Computed values

Within r2SCAN+rVV10, a gain peak (mostly the Si-H stretch of SiH bonded to three Si) in the infrared difference spectrum (after less before, reacting groups only, field normal to the surface, 20 cm-1 line width) of the step NH3(g) → NH2* + H* (at the two atoms of one dimer (bare Si and bare Si)) on bare Si(001)-2×1 (2.4 nm² per periodic cell) (remark: not checked against measurements; this method's intensities are noisy on Si and Ge, and weak ones by twofold or more; the product may have lower forms) is found to have an infrared intensity gained (per cell, as that of one line of the same height) of 14 km/mol.
Within r2SCAN+rVV10, a gain peak (mostly the O-H stretch of hydrogen-bonded OH bonded to Si; the lower in wavenumber of 2 such) in the infrared difference spectrum (after less before, reacting groups only, field normal to the surface, 20 cm-1 line width) of the step O-SiH2I* + H2O → O-SiH2(OH)* + HI (earlier: SiH2I2 binds at O-H and loses I as HI) on (101) surface of α-cristobalite SiO$_{2}$ with 4.9 Q³ silanols/nm² (1.6 nm² per periodic cell) (remark: not checked against measurements; the product may have lower forms) is found to have an infrared intensity gained (per cell, as that of one line of the same height) of 160 km/mol.
A gain peak (mostly the antisymmetric deformation of CH3 bonded to Si; the lower in wavenumber of 2 such) in the infrared difference spectrum (after less before, reacting groups only, field normal to the surface, 20 cm-1 line width) of the step O-H* + SiMe3Cl → O-SiMe3* + HCl on hydroxyl-terminated α-Al$_{2}$O$_{3}$(0001) (15.3 μ-OH/nm²) (1.4 nm² per periodic cell) was studied in r2SCAN+rVV10 (remark: not checked against measurements; the product may have lower forms), where its infrared intensity gained (per cell, as that of one line of the same height) equals 1.2 km/mol.
A gain peak (mostly the antisymmetric deformation of CH3 bonded to C) in the infrared difference spectrum (after less before, reacting groups only, field normal to the surface, 20 cm-1 line width) of the step N-H* + Hf(NEtMe)4 → N-Hf(NEtMe)3* + HNEtMe on β-Si3N4(0001) with 6.0 NH2 and 6.0 NH per nm² (1.5 nm² cell) was studied in r2SCAN+rVV10 (remark: not checked against measurements; the product may have lower forms), where its infrared intensity gained (per cell, as that of one line of the same height) equals 12 km/mol.